(110) TaMn4Al3 surface [P4/mmm], film 6.3 angstroms in thickness by HSE06 (remark: doubtful) => near-Fermi-level density of states (DOS, window half-width ≈ 0.2 eV) 0.456 states/eV per atom, DOS spin polarization near EF -17.40 %
(001) Au6CuIn2 surface [P4_2/mnm], film 8.0 angstroms in thickness by HISS => calculated energy band gap 0.0 eV
orthorhombic barium titanate, As at the Ti position, sublattice concentration 1/6 by MS1 (remark: doubtful) => total spin moment per cell 0.999 Bohr magnetons
(100) CaMgZn2Al surface [I-4m2], film 6.3 angstroms in thickness by PBEsol => near-Fermi-level density of states (DOS, window half-width ≈ 0.2 eV) 0.618 states/eV per atom
InSb3S6 [Cmc21] by r2SCAN+D3(BJ) => formation enthalpy -0.4 eV per atom
CaNbO3 [R3c], Fe at the Ca position, sublattice concentration 1/6 by r²SCAN (remark: doubtful: the run may have ended in a false, metastable or unconverged electronic or spin state) => ΔE_sub 5.0 eV
VSnS4 [Pmn2_1], ultrathin sheet, layer count 1 by BEEF-vdW (remark: doubtful) => vacuum work function 6.2 eV
TeSe2 [R-3m], sheet, 1 layer by HSE06+D3 => calculated energy band gap 0.9 eV
alpha-AgGaO2 [R-3m], Se substituting for Ag, 1 in 7 by r²SCAN => lattice parameter a 2.980 Å, c lattice constant 18.69 Å, average distance from the impurity site to the 2 nearest atoms 2.080 Å, change in average atomic volume 0.112 %
Y2CuSe [R-3m], Zr at the Y position, sublattice concentration 1/14 by r2SCAN+SOC => near-Fermi-level density of states (DOS, window half-width ≈ 0.4 eV) 0.665 states/eV per atom
PtAg3, (010) surface slab, ≈8-Å-thick layer, film plane {110} in the underlying cubic frame by HSE06 => calculated energy band gap 0.0 eV
cubic antiperovskite Ca3GeO [Pm-3m], Sc at the Ca position, sublattice concentration 1/24 by MS-PBEl (remark: doubtful) => total spin moment per cell 0.251 Bohr magnetons, largest atomic spin magnetic moment 0.109 Bohr magnetons
(110) Au3Ag2 surface [I4/mmm], film 8.1 angstroms in thickness by PBEsol => surface energy γ 1.2 J/m^2
RuCoNiAl [I-4m2], neutral Ni-on-Ru antisite defect, 32-atom simulation cell by HSE06 => near-Fermi-level density of states (DOS, window half-width ≈ 0.4 eV) 0.310 states/eV per atom, DOS spin polarization near EF -20.39 %, total spin moment per cell 31.47 Bohr magnetons, largest atomic spin magnetic moment 2.260 Bohr magnetons
(100) Ru3Rh surface [Imm2], film 5.4 angstroms in thickness by r²SCAN => avg. NN distance rNN 2.520 Å, slab thickness between the outermost nuclei 4.057 Å, separation of the closest pair of atoms 2.480 Å
TiPt2S5Se [P3m1] by r2SCAN-L (remark: doubtful: it includes the strain energy of another functional's geometry) => formation enthalpy -0.7 eV per atom
KNaNbOF5 [P4/nmm], neutral vacant Na site, 36-atom simulation cell by PBEsol => calculated max. energy gap near EF 4.445 eV, calculated energy gap between occupied and unoccupied states 0.000 eV
Sr2FeAlO6 [P4/mmm], neutral O vacancy (next to 1 Al and 1 Fe), 40-atom cell by PBEsol => near-Fermi-level density of states (DOS, window half-width ≈ 0.4 eV) 0.195 states/eV per atom, DOS spin polarization near EF -5.09 %, largest atomic spin magnetic moment 2.584 Bohr magnetons
Ti4CSb2 [I4/mmm], (001) surface, 21.0 Å film by LDA => vacuum work function 4.0 eV
Ag4SnSb [P4/mmm] by r²SCAN => V/N 20 Å³/atom
(100) Hg5S2Se2Te surface [I-4m2], film 8.7 angstroms in thickness by r²SCAN => calculated energy band gap 0.7 eV
(110) cadmium oxide surface [Pm-3n], film 8.8 angstroms in thickness by HSE06 => ionization energy 6.3 eV
Ag3AuCu2Ga4 [Amm2] by PBEsol (remark: doubtful: it relaxed to a cell whose proportions differ from the given one's by over 8%) => V/N 15 Å³/atom
rock-salt SnSe [Fm-3m], Co substituting for Sn, 12.5% Co by LDA => total spin moment per cell 2.938 Bohr magnetons, largest atomic spin magnetic moment 2.024 Bohr magnetons